Calculated properties

Ga2CO [P3m1], (11-20) surface, 5.0 Å film by WC (remark: doubtful) -> work function 5.02 eV
LaYNb2O8 [C2, monoclinic], substitutional H impurity at the O site (HO) (site 1 of 4), 12.5% H doping by DFT-PBEsol -> lattice constant a 7.052 Å, mean distance from the doped site to its nearest neighbour 1.906 Å, change in volume per atom -0.499 %
hexagonal WSi2 [P6222, hexagonal], (11-20) surface, 3.1 Å thick layer by DFT-PBEsol -> surface energy 2.36 J/m²
Ti4NbN5 [Immm] by PET-OMat-S (machine-learned potential) -> lowest optical phonon at the zone centre (negative if imaginary) 129.6 cm⁻¹
PdAu2 [Cmcm, orthorhombic], (001) surface, 8.2 Å thick layer by DFT (LDA) (remark: doubtful) -> density of states within about 0.2 eV of the Fermi level 0.381 states/eV per atom
B6P [R-3m, rhombohedral], neutral antisite B on the P sublattice (BP), 28-atom simulation cell, P-rich chemical potentials by DFT-r2SCAN -> defect formation energy 4.70 eV
BiSbTe3 [R3m, rhombohedral], isolated sheet, 2L by PBE+D3(BJ) -> mean distance to the nearest neighbour 3.051 Å, height between the outermost atoms 17.52 Å, mean spacing of the layers 10.07 Å
BaCd2SbBi [P3m1, trigonal], (11-20) surface, 9.9 Å thick layer by revPBE -> ionization potential 3.39 eV
Nb6BC3 [Amm2, orthorhombic] by DFT-r2SCAN -> density 8.208 g/cm³, mean distance to the nearest neighbour 2.323 Å, lattice constant a 3.226 Å, lattice constant b 8.818 Å, lattice constant c 8.596 Å, mean distance from B to its nearest neighbour 2.219 Å
CsRbPtCl3Br3 [R3m, rhombohedral] by DFT-PBE -> volume 33.9 Å³ per atom
TaNbC2, (110) film, about 11 Å thick ({100} on the underlying cubic axes), with Hf for the outermost Nb by DFT-PBEsol -> work function 3.48 eV
ordered W0.25Mo0.75N [P-3m1, trigonal] by DFT (LDA) -> energy of formation -0.78 eV per atom